First-principles data

formula, system, theory, remark, "shortest interfacial Si–Pt bond, adsorbate Si to surface Pt [angstrom]", "r_max(Si–H), adsorbate-internal bonds [angstrom]"
SiH3* on Si-terminated PtSi(011) (b < a < c) at a preadsorbed Cl coverage of 6.3 nm⁻², surface cell area 1.58 nm², rev-vdW-DF2, the surface itself rearranges, 2.46, 1.49